Calculated properties

DFT (PBEsol) gives orthorhombic MgPb3Se2Te2 (space group Cmm2, orthorhombic) an enthalpy of formation of -0.54 eV per atom.

WC predicts that hexagonal Fe6AlGe (space group P-6m2, hexagonal) (in the ferromagnetic phase) (remark: doubtful: it includes the strain energy of another functional's geometry) has an enthalpy of formation of -0.15 eV per atom.

DFT (PBEsol) predicts that tetragonal CaTiNb2O8 (space group I-4m2, tetragonal) has an enthalpy of formation of -2.74 eV per atom.

DFT (LDA) predicts that trigonal Cd2TeCl2 (space group P-3m1, trigonal) has an enthalpy of formation of -0.84 eV per atom.

DFT (LDA) gives cubic Ir7Pb (space group Fm-3m, cubic) (remark: doubtful: it includes the strain energy of another functional's geometry) an enthalpy of formation of 0.29 eV per atom.

TM gives cubic MoNi7 (space group Fm-3m, cubic) (remark: doubtful) an enthalpy of formation of 0.05 eV per atom.

DFT (r2SCAN) predicts that BaLaNiSbO6 (space group Cm) (remark: doubtful: it includes the strain energy of another functional's geometry) has an enthalpy of formation of -2.49 eV per atom.

DFT (r2SCAN) predicts that tetragonal Hf2Ni2GaBi (space group P-4m2, tetragonal) has an enthalpy of formation of -0.51 eV per atom.

DFT (PBEsol) gives trigonal Mg4Ta2O9 (space group P-3, trigonal) an enthalpy of formation of -2.74 eV per atom.

SOGGA11 predicts that Cu4CrTe3Se (space group Cm) (remark: doubtful: it includes the strain energy of another functional's geometry) has an enthalpy of formation of -0.13 eV per atom.

DFT (LDA) gives tetragonal ordered Hf0.5Ti0.5NiCuIn (space group I-4, tetragonal) (remark: doubtful: it includes the strain energy of another functional's geometry) an enthalpy of formation of -0.15 eV per atom.

rMS-RPBEl gives rhombohedral Nb2TiTa2C5 (space group R3m, rhombohedral) an enthalpy of formation of -0.67 eV per atom.

MS-B86bl gives rhombohedral GaB4P5 (space group R3m, rhombohedral) (remark: doubtful: it includes the strain energy of another functional's geometry) an enthalpy of formation of -0.30 eV per atom.

DFT (r2SCAN) gives MgTiF6 (space group P-31c) an enthalpy of formation of -3.77 eV per atom.

hybrid DFT (HSE06) predicts that trigonal PbHgSe2 (space group P3m1, trigonal) (remark: doubtful: it includes the strain energy of another functional's geometry) has an enthalpy of formation of -0.42 eV per atom.

DFT (PBEsol) predicts that orthorhombic TiMoPtSi3 (space group Amm2, orthorhombic) has an enthalpy of formation of -0.48 eV per atom.

hybrid DFT (HSE06) gives triclinic C8H24N6NiO4 (space group P-1, triclinic) (remark: doubtful: it includes the strain energy of another functional's geometry) an enthalpy of formation of -0.27 eV per atom.

vdW-DF2 gives cubic WPt7 (space group Fm-3m, cubic) (remark: doubtful: it includes the strain energy of another functional's geometry) an enthalpy of formation of 0.13 eV per atom.

DFT (PBEsol) gives monoclinic Au8In2Sb (space group C2/m, monoclinic) an enthalpy of formation of -0.05 eV per atom.

DFT (r2SCAN) predicts that monoclinic Ba2InTe4 (space group P2_1/m, monoclinic) has an enthalpy of formation of -1.36 eV per atom.

RPA@PBEsol gives rhombohedral TaNbAgCo3 (space group R3m, rhombohedral) (remark: doubtful: it includes the strain energy of another functional's geometry) an enthalpy of formation of 0.19 eV per atom.

rev-vdW-DF2 gives monoclinic NiGe2F6 (space group C2/m, monoclinic) an enthalpy of formation of -2.02 eV per atom.

DFT (r2SCAN) predicts that rhombohedral Zr5Se8 (space group R-3m, rhombohedral) has an enthalpy of formation of -1.59 eV per atom.

DFT (PBEsol) gives orthorhombic Co3PtAl4 (space group Pmmm, orthorhombic) an enthalpy of formation of -0.67 eV per atom.